[GGA-PBEsol] SrAl2ZrO6 (space group I-42m): ΔH_f = -3.1 eV/atom
[GGA-PBE] Ni4N (space group P-43m): volume = 11 Å^3/atom